1. RbK2ReO4 (I-4): MACE-MPA-0 (machine-learned potential) E$_{form}$ -1.76 eV atom⁻¹
2. Mg2TeS (Cm): r2SCAN bulk modulus 46 GPa
3. Mg$_2$Cd$_3$HgS$_6$ (Cm), point defect $\mathrm{Bi_{S}}$ (next to 3 Cd and 1 Mg), 1-in-18 replacement: SevenNet-l3i5 (machine-learned potential) substitution energy E$_{sub}$ 2.78 eV
4. Ba2Pt3Zn6 (P-62m), (10-10) surface, 13.5 Å film: HISS (remark: doubtful: it includes the strain energy of another functional's geometry) γ$_{surf}$ 0.67 J/m2
5. MgTaIrZn (F-43m), (110) face, 17.7 Å thick: GAM workfunction 4.22 eV
6. SrCuBiS$_3$ (Cmcm), point defect $\mathrm{Cu_{Sr}}$[0], 36-site supercell, all Δμ = 0 relative to the elemental phases: r2SCAN defect formation enthalpy ΔH$_f$ 5.78 eV
7. Ge$_5$Si$_2$C$_9$ (Pm), point defect $\mathrm{Li_{Si}}$ (next to 1 C), 25% Li substitution: optB88-vdW electronic DOS in a window of about ±0.4 eV centered on the Fermi energy 0.154 states/eV per atom
8. Cd$_5$Zn$_3$SSe$_7$ (R3m), point defect $\mathrm{V_{Se}}$[0] (site 2 of 7), simulation box of 48 atoms: r2SCAN average outward breathing displacement of the defect's nearest neighbours -0.546 angstrom, maximum change in position of a host atom 0.723 angstrom
9. Lu$_4$S$_5$O$_3$ (Cm): MACE-MPA-0+D3(BJ) (machine-learned potential) Hill shear modulus 26.42 GPa, aggregate Young's modulus Y (VRH) 71.30 GPa, ω$_{max}$(Γ) of the simulation cell 799.7 1/cm, Poisson's ratio (Hill) 0.350, speed of sound (longitudinal, polycrystalline) 4.095 km s⁻¹, transverse sound velocity v$_t$ of the polycrystalline aggregate 1.970 km s⁻¹
10. ordered Hf$_{0.5}$Zr$_{0.5}$Cr$_2$ (F-43m), point defect $\mathrm{Ti_{Hf}}$, 1-in-4 replacement: MS2 (remark: doubtful: it includes the strain energy of another functional's geometry) substitution energy E$_{sub}$ 0.01 eV
11. Ta$_4$ZnC$_2$P (P-6m2): TM electronic DOS in a window of about ±0.4 eV centered on the Fermi energy 0.309 states/eV per atom
12. Ru$_5$Rh (R32): r2SCAN length of lattice vector a 4.683 angstrom, c lattice constant 12.81 angstrom, theoretical density 12.45 g/cc, mean nearest-neighbor separation 2.642 angstrom, minimum distance between any two atoms 2.642 angstrom
13. Na$_2$CdSiSe$_4$ (I-42m), point defect $\mathrm{Se_{i}}$[0], simulation box of 32 atoms: DSH calculated widest DOS gap near the Fermi level E$_F$ 3.094 eV, calculated highest occupied to lowest unoccupied eigenvalue gap 3.094 eV
14. MgGa$_5$O$_8$ (F-43m): OFR2 E$_{form}$ -1.96 eV atom⁻¹
15. Au$_2$Ag$_3$Zn$_6$ (C2/m), (100) face, 12.5 Å thick: r2SCAN calculated band gap 0.00 eV
16. Ba$_2$Au$_3$ (R-3m), point defect $\mathrm{V_{Ba}}$[0], simulation box of 35 atoms: HSE06 electronic DOS in a window of about ±0.4 eV centered on the Fermi energy 0.445 states/eV per atom
17. Ru$_2$NiAl$_3$ (P4/mmm), (110) face, 6.3 Å thick: MGGAC workfunction 4.90 eV
18. RbLiO (Pnma), (110) face, 9.2 Å thick: EV93 calculated smallest direct gap 0.549 eV
19. MgAg$_2$GeS$_4$ (I-4): PET-OMat-S (machine-learned potential) E$_{form}$ -0.55 eV atom⁻¹
20. Ni$_6$Zn$_2$N (Fm-3m), (111) face, 4.2 Å thick: HSE06 workfunction 5.23 eV
21. SrVZnF$_6$ (P312), neutral interstitial vanadium, simulation box of 27 atoms: SOGGA total spin magnetic moment of the cell 12 Bohr magnetons, maximum local spin moment 2.650 Bohr magnetons
22. SrCa4Au2 (P21/m), (001) surface, 8.1 Å film: HSE12s+SOC workfunction 2.59 eV
23. TaNbCAs (P-6m2), point defect $\mathrm{Bi_{As}}$ (next to 6 Nb), 1-in-8 replacement: PBEsol substitution energy E$_{sub}$ 2.30 eV
24. Sc$_2$HfIn (P4/mmm): LDA (remark: doubtful: it includes the strain energy of another functional's geometry) E$_{form}$ -0.24 eV atom⁻¹